DFT results

compound & space group & case & functional & valence band maximum below the vacuum level [eV] \\
\hline
AlInN$_{2}$ & No. 156 & (11-20) facet, 6.6 Å thick film & r²SCAN & 5.45 \\
ZrO$_{2}$ & - & (100) film, ~10 Å thick, outermost O replaced by S & revPBE & 6.40 \\
TiZrHfS6 & R3 & 2D form, 1 layer thick & LDA & 6.30 \\
zinc-blende SiGe & No. 216 & (1 1 0) facet, H-terminated 3.9 Å slab & LDA & 5.09 \\